Computed values

Formula & Space group & Case & Method & Remark & ΔE$_f$ [eV] \\
\hline
indium orthotantalate (InTaO$_4$) & Pnc2 & neutral antisite Ta on the In sublattice (Ta$_{In}$), 24 atoms per supercell, pure elements as reference & MACE-MPA-0 (machine-learned potential) & - & -2.27 \\
Al$_4$NP$_2$As & Pmm2 & neutral P vacancy defect (Vac$_{P}$) (site 1 of 2), 32 atoms per supercell, pure elements as reference & vdW-DF & doubtful: it includes the strain energy of another functional's geometry & 3.35 \\
ordered BaSe$_{0.5}$Te$_{0.5}$ & P4/mmm & neutral Te vacancy defect (Vac$_{Te}$), 32 atoms per supercell, pure elements as reference & PET-OMat-S (machine-learned potential) & - & 3.73 \\
Ir$_3$Ru$_3$V$_2$ & Pm & neutral antisite vanadium on the Ru sublattice (site 1 of 3), 32 atoms per supercell, pure elements as reference & HSE06 hybrid DFT & doubtful: it includes the strain energy of another functional's geometry & -0.78 \\
NbCa$_6$O$_8$ & I4/mmm & neutral O vacancy defect (Vac$_{O}$) (6-fold site), 30 atoms per supercell, pure elements as reference & SevenNet-0 (machine-learned potential) & - & 7.45 \\
Pt$_2$Sn$_3$S$_8$Se$_2$ & P3m1 & neutral S vacancy defect (Vac$_{S}$) (site 3 of 8), 60 atoms per supercell, pure elements as reference & rev-vdW-DF2 & doubtful: it includes the strain energy of another functional's geometry & 1.75 \\
ordered In$_{0.125}$Ga$_{0.875}$As$_{0.375}$Sb$_{0.625}$ & Pm & neutral Sb vacancy defect (Vac$_{Sb}$) (site 2 of 5), 32 atoms per supercell, pure elements as reference & r2SCAN meta-GGA & - & 2.31 \\
VMo$_3$S$_6$Se$_2$ & Cm & neutral Se vacancy defect (Va$_{Se}$) (site 2 of 2), 24 atoms per supercell, pure elements as reference & rVV10 & - & 2.61 \\
Cu$_4$Sc$_2$YMg & R$\bar{3}$m & neutral Sc vacancy defect (Vac$_{Sc}$), 32 atoms per supercell, pure elements as reference & r2SCAN meta-GGA & - & 2.24 \\
ordered In$_{0.2}$Al$_{0.8}$P$_{0.8}$Sb$_{0.2}$ & R3m & neutral P vacancy defect (Vac$_{P}$) (site 4 of 4), 40 atoms per supercell, pure elements as reference & rev-vdW-DF2 & doubtful: it includes the strain energy of another functional's geometry & 3.08 \\
ordered Si$_{0.5}$Ge$_{0.5}$ & P1 & neutral Si vacancy defect (Vac$_{Si}$) (site 4 of 7), 28-atom supercell, Ge-rich conditions & r2SCAN meta-GGA & - & 3.24 \\
ordered PbSe$_{0.375}$Te$_{0.625}$ & Pmm2 & neutral Te vacancy defect (Vac$_{Te}$) (site 3 of 3), 32 atoms per supercell, pure elements as reference & DFT-LDA & doubtful: it includes the strain energy of another functional's geometry & 2.45 \\